Calculated properties

Q: What does transition-state theory on ωB97M-V//r2SCAN+rVV10 give for the reaction MoO2Cl2 → MoO2Cl* + Cl* (dissociative adsorption) on (101)-oriented anatase TiO2 with a clean surface (periodic surface cell, 1.16 nm²) (remark: r2SCAN+rVV10 missed its lab check on barriers; a lower path may exist)?
A: The log10 of the rate constant of crossing the barrier in s⁻¹ (from the adsorbed state, 100 °C) is 10.3, the log10 of the rate constant of crossing the barrier in s⁻¹ (from the adsorbed state, 200 °C) is 10.8, the log10 of the rate constant of crossing the barrier in s⁻¹ (from the adsorbed state, 300 °C) is 11.1 and the log10 of the rate constant of crossing the barrier in s⁻¹ (from the adsorbed state, 400 °C) is 11.3.